Simulation summary

hybrid DFT (HSE06) gives ordered Sr$_{0.5}$Ca$_{0.5}$O$_2$ (0 1 0) (C2/m, no. 12) (9.5 Å film) an electron affinity of 0.72 eV.
hybrid DFT (HSE06) predicts that the neutral Cu vacancy in Y$_2$ScNiCu$_2$Al$_3$ (Amm2, no. 38) (36-atom cell, from the pure elements) (remark: doubtful: it includes the strain energy of another functional's geometry) has a ΔE$_f$ of 0.95 eV.
r2SCAN+SOC predicts that LiMg3Rh4Zn4 (Cm) (remark: doubtful: it includes the strain energy of another functional's geometry) has an enthalpy of mixing ΔH$_{mix}$ from the Amm2 end members MgRhZn and LiRhZn of 12.58 meV/atom.
r2SCAN+SOC gives a Ge-for-Si substitution in Zr$_3$SiN (Cmcm, no. 63) (1 in 6) a density of states within about 0.4 eV of the Fermi energy of 0.445 states/eV per atom.
HSE06+D3 predicts that La$_2$SeF$_2$Cl$_2$ (R-3m, no. 166) has a unit-cell edge length a of 4.183 angstrom, a lattice parameter c of 31.70 angstrom, a crystal density of 4.829 g/cm3, a mean NN distance of 2.681 angstrom and an average spacing between adjacent layers of 10.57 angstrom.
hybrid DFT (HSE06) gives an Al-for-Cd substitution (site 2 of 3) in Cd$_5$HgSSe$_5$ (R3, no. 146) (1 in 10) a calculated widest DOS gap near the Fermi level E$_F$ of 1.122 eV and a calculated gap between the highest occupied and lowest unoccupied levels of 0.000 eV.
DFT-PBEsol predicts that Mn substituting for Co (site 2 of 3) in CoFe (P-3m1) (1 in 18) has a density of states within about 0.4 eV of the Fermi energy of 0.822 states/eV per atom, a spin polarization ratio near the Fermi energy of -42.95 %, a total spin magnetic moment of the cell of 79.06 μB and a maximum site-projected spin moment of 2.724 μB.
hybrid DFT (HSE06) gives a Sb-for-Nb substitution in tetragonal KNbO$_3$ (25% Sb) a unit-cell edge length a of 3.969 angstrom, a lattice parameter c of 4.005 angstrom and a mean distance between the dopant and its 6 nearest neighbours of 1.994 angstrom.